DFT results

When TiBrCl (P4/nmm) is calculated with TPSS, the largest single-site spin moment (m_max) is 1.703 μB.
When a nanosheet of MnBi2Se2Te2 (R-3m) (number of layers: 1) is calculated with DFT-LDA, the largest single-site spin moment (m_max) is 4.359 μB.
We ran rev-vdW-DF2 on a nanosheet of molysite (FeCl3) (R-3) (3 monolayers) (remark: not the ground state) and found that its largest single-site spin moment (m_max) is 3.840 μB.
When neutral antisite Sn on the Te sublattice in rock-salt SnTe (Fm-3m) (32-atom simulation cell) is calculated with PBE0, the largest single-site spin moment (m_max) is 0.268 μB.
When neutral interstitial Mg in MgZnSe2 (P3m1) (36-atom simulation cell) is calculated with DFT-LDA, the largest single-site spin moment (m_max) is 0.000 μB.
We ran LAK on a neutral P vacancy in zinc-blende BP (F-43m) (32-atom cell) and found that its largest single-site spin moment (m_max) is 0.112 μB.
We ran r2SCAN meta-GGA on Pb2Bi2Fe2ZrTiO12 (C2) (remark: not the ground state) and found that its largest single-site spin moment (m_max) is 4.039 μB.
We ran GGA-PBE on Tl2MnGeTe4 (I-42m) and found that its largest single-site spin moment (m_max) is 4.712 μB.